Zr4P2Se3S (space group Pm), -2.25% uniaxial strain along [100]; r2SCAN+D3(BJ); calculated bandgap energy: 0.00 eV
Mg3CdTe4 (space group P-4m2, #115); r2SCAN meta-GGA; lowest q = 0 optical phonon frequency ν_opt (minus sign if imaginary): 37.82 cm^-1